Simulation summary

| Crystal | System | Method | Distance between H and As at the transition state, the shorter of two bonds the reaction forms [angstrom] | TS bond distance H-As, longer of the two bonds formed in the reaction [angstrom] | TS bond length of the H–H bond that is cleaved [angstrom] | Lower bound on the imaginary vibrational wavenumber of the transition state [cm^-1] |
|---|---|---|---|---|---|---|
| clean GaAs(001)-β2(2×4) | reaction H2(g) → H* + H* (dissociative adsorption) at the two atoms of one dimer (bare As and bare As), the dimer is a top one, 2.55 nm² cell | r²SCAN+rVV10 | 1.66 | 1.72 | 1.25 | 1400 |